Within DFT-PBEsol, GaAl2F9 (space group P-3m1, trigonal) is found to have an average volume per atom of 12.3 Å³/atom.

Within LAK, Ge_i× in ordered Si0.5Ge0.5 (space group Iba2, orthorhombic) (32 atoms per supercell) is found to have a D(E) averaged from about 0.4 eV below to about 0.4 eV above E_F of 0.179 states/eV per atom.

An atomically thin sheet of gold(I) iodide (AuI) (space group P4_2/ncm, tetragonal) (layer count 1) was studied in DFT (LDA), where its CBM depth below vacuum equals 3.32 eV.

Within DFT (r2SCAN), a sheet of TiSSe (space group P63mc) (3 layers) (remark: doubtful) is found to have an ionization potential of 6.39 eV.

Within PBE+D3(BJ), a sheet of BaZrTe6 (space group Amm2) (2 layers) (remark: doubtful) is found to have a work function φ of 4.35 eV.

A sheet of Ga2TeSe (space group R3m) (2 layers) was studied in PET-OMat-S+D3(BJ) (machine-learned potential), where its cleaving energy equals 0.32 J m-2.

Within DFT (LDA), Cl_Se in ordered Cd0.75Hg0.25Se0.25Te0.75 (space group R3m, rhombohedral) (1 of 4 replaced) is found to have a length of lattice vector a of 9.007 Å, a c of 10.99 Å, a mean distance between the dopant and its 4 nearest neighbours of 2.898 Å and a relative change in volume per atom of 1.455 %.

The (0001) surface of beta-Si3N4 (space group P63/m) (7.3 Å film) was studied in HSE06@PBE, where its ionization potential equals 6.68 eV.

In3Sn (space group I4/mmm) was studied in DFT-PBE, where its theoretical density equals 6.942 g/cm3, its nearest-neighbor distance averaged over all atoms equals 3.392 Å, its length of lattice vector a equals 4.816 Å, its c equals 9.553 Å, its mean In–neighbor distance (12 nearest neighbors) equals 3.396 Å and its mean Sn–neighbor distance (12 nearest neighbors) equals 3.396 Å.

Within DFT-PBEsol, GaAlInYO6 (space group R3, rhombohedral) is found to have a length of lattice vector a of 5.274 Å and a c of 13.29 Å.

the Al4ZnCu(100) surface (space group I422, tetragonal) (t_film = 9.3 Å) was studied in DFT-PBE, where its work function φ equals 4.14 eV.

Fe_Al (next to 1 Al and 3 S) in ordered AlSe0.5S0.5 (space group P-6m2, hexagonal) (1 of 16 replaced) was studied in hybrid DFT (HSE06) (remark: doubtful), where its computed largest spacing between adjacent energy levels near the Fermi level equals 1.022 eV.